[r2SCAN] rutile GeO2 (P42/mnm) with Cl on 2.08% of the O sites (1.5×10²¹ cm⁻³), periodic array of neutral dopants, at the undoped r2SCAN lattice, no spin-orbit coupling (remark: not checked against measurements): Fermi level above the conduction band edge = 1.255 eV
[TASK on r2SCAN geometries] Zn2SnO4 (P4122) with Mo on 6.25% of the Zn sites (1.5×10²¹ cm⁻³), periodic array of neutral dopants, site beside 6 O, at the undoped r2SCAN lattice, no spin-orbit coupling (remark: not checked against measurements): Fermi level above the conduction band edge = 1.249 eV
[TASK on r2SCAN geometries] MgZnO2 (Pmc21) with Sb on 3.12% of the Mg sites (6.6×10²⁰ cm⁻³), ordered alloy, periodic array of neutral dopants, at the undoped r2SCAN lattice, no spin-orbit coupling (remark: not checked against measurements): Fermi level above the conduction band edge (undoped host with as many electrons in jellium) = 0.691 eV
[HSE06 on r2SCAN geometries] Fd-3m diamond containing 5.5×10²¹ cm⁻³ of substitutional As (3.12% of all C sites), neutral dopants arranged periodically, fixed undoped r2SCAN cell, without spin-orbit interaction (remark: not checked against measurements): Fermi level above the conduction band edge (undoped host with as many electrons in jellium) = 0.670 eV
[LAK on r2SCAN geometries] GaN:Hf (P63mc, [Hf] = 2.7×10²¹ cm⁻³, 6.25% of Ga sites), neutral dopants arranged periodically, fixed undoped r2SCAN cell, without spin-orbit interaction (remark: not checked against measurements): Fermi level above the conduction band edge (undoped host with as many electrons in rigid bands) = 1.853 eV, density of states at the Fermi level (undoped host with as many electrons in rigid bands) = 3.6e+21 per eV per cm³
[HSE06 on r2SCAN geometries] diamond (Fd-3m) with Sb on 1.56% of the C sites (2.8×10²¹ cm⁻³), periodic array of neutral dopants, at the undoped r2SCAN lattice, no spin-orbit coupling (remark: not checked against measurements): Fermi level above the conduction band edge (undoped host with as many electrons in rigid bands) = 0.431 eV, density of states at the Fermi level (undoped host with as many electrons in rigid bands) = 1e+22 per eV per cm³
[LAK on r2SCAN geometries] Ia-3 phase of In2O3 in which cerium substitutes for 6.25% of the indium atoms (1.9×10²¹ dopants per cm³), periodic supercell, dopant charge state q = 0, site next to 6 O, undoped r2SCAN cell parameters, site point group 2, SOC not included (remark: not checked against measurements; another form is close in energy, and other methods may prefer it; dopant states pin the Fermi level, so the carrier count is an estimate): Fermi level above the conduction band edge = 0.857 eV
[TASK on r2SCAN geometries] GaSb (F-43m) with Se on 3.12% of the Sb sites (5.5×10²⁰ cm⁻³), periodic array of neutral dopants, at the undoped r2SCAN+rVV10 lattice, no spin-orbit coupling (remark: not checked against measurements; the Fermi level is uncertain; the sampled k-points may miss some valleys): Fermi level above the conduction band edge = 0.473 eV
[HSE06 on r2SCAN geometries] aluminum-doped ZnTe (F-43m) with a dopant concentration of 5.6×10²⁰ atoms/cm³ (3.12% of the zinc replaced), periodic impurity array (q = 0), undoped r2SCAN+rVV10 latt. params., w/o SOC (remark: not checked against measurements; the sampled k-points may miss some valleys): Fermi level above the conduction band edge = 0.625 eV
[TASK on r2SCAN geometries] Sb-doped In2O3 (Ia-3, 4.8×10²⁰ cm⁻³, 1.56% of In sites substituted), periodically repeated neutral dopants, site with 6 O neighbors, r2SCAN lattice constants of the pristine host, no SOC (remark: not checked against measurements): Fermi level above the conduction band edge (undoped host with as many electrons in jellium) = 1.119 eV
[TASK on r2SCAN geometries] bulk GaSb (F-43m) in which Se substitutes for 6.25% of the Sb (N_Se = 1.1×10²¹ cm⁻³), periodic impurity array (q = 0), undoped r2SCAN+rVV10 latt. params., w/o SOC (remark: not checked against measurements): Fermi level above the conduction band edge (undoped host with as many electrons in rigid bands) = 0.700 eV, density of states at the Fermi level (undoped host with as many electrons in rigid bands) = 5.5e+21 per eV per cm³